Computed values

compound  space group  system  functional  remark  result
AlPTeSe<sub>3</sub>  P1  -  r²SCAN  -  density 4.053 g/cm3; average distance from each atom to its closest neighbor 2.298 Å; unit-cell parameter a 5.967 Å; lattice constant b 6.158 Å; cell parameter along the c axis 6.268 Å; mean distance between the tellurium site and the 2 closest atoms 2.544 Å
Ba<sub>3</sub>MgO<sub>4</sub>  Cmmm  -  DFT-LDA  -  calculated minimum direct energy gap 1.704 eV
Ta2WRu  F-43m  -  TM  -  N(E) within ~0.2 eV of E<sub>F</sub> 0.647 states/eV per atom; ⟨v<sub>F</sub>⟩ 3.240 10⁵ m/s
ZrSn<sub>3</sub>S<sub>7</sub>Se  P3m1  shear strain of +3.38% between the [11-20] and [1-100] directions  r²SCAN+D3(BJ)  -  average distance from each atom to its closest neighbor 2.560 Å; minimum first-shell coordination distance d<sub>min</sub> of Zr 2.551 Å; longest Zr–X distance (X = first-shell neighbor) 2.583 Å
Cu3Au-type VIr<sub>3</sub>  -  +3% strain along [001], no Poisson relaxation  SevenNet-l3i5 (machine-learned potential)  -  energy relative to the unstrained structure 16.96 meV atom⁻¹; tension-positive uniaxial stress 12.35 GPa
YGaO<sub>3</sub>  Pcca  -  r²SCAN  -  ε(0) 19.4
Zr<sub>3</sub>Al  Pmmn  -  r²SCAN  doubtful: the average over energy may be far from the value at the Fermi level itself, and can even change the other way  N(E) within ~0.2 eV of E<sub>F</sub> 0.822 states/eV per atom
CuBC<sub>4</sub>N<sub>4</sub> (copper(I) tetracyanoborate)  P-43m  -  BLYP  -  lowest zone-centre optic mode frequency (negative when imaginary) 88.13 cm^-1; one-third of the trace of the high-frequency dielectric tensor 3.035; zero-frequency electronic refractive index (directional average) 1.742; extraordinary minus ordinary refractive index 0.000
ReIr3  P63/mmc  -  GGA-PBEsol  -  e-ph resistivity at room temperature (I ∥ ab) 19.42 micro-ohm cm; c-axis ρ<sub>e</sub>-ph at room temperature 19.24 micro-ohm cm; electron-phonon coupling constant λ 0.640; electronic mean free path at room temperature 4.126 nm
La2HfZrGe2  Immm  -  BEEF-vdW  -  atomic volume 25.5 Å3/atom
HfSnS3Se  Cm  -  r²SCAN+D3(BJ)  -  formation energy from the elements -1.19 eV/atom
Sc<sub>3</sub>Sn  P6<sub>3</sub>/mmc  -  HSE  -  atomic volume 22.9 Å3/atom